Calculated properties

crystal	space group	method	remark	surface formation energy [J/m2]
Hf2IrPdSnAs(01-12) surface	R3m, rhombohedral	DFT (r2SCAN)	may be polar	1.76
BaLu2O4(131) surface	Cmcm, orthorhombic	DFT (r2SCAN)	-	0.98